Calculated properties

zinc-blende ZnSe in F-43m by derived from HSE06, and from the study of doping limits (r2SCAN+rVV10, against HSE06's band edges) -> separation of the n-type and p-type Fermi-level pinning energies 3.03 eV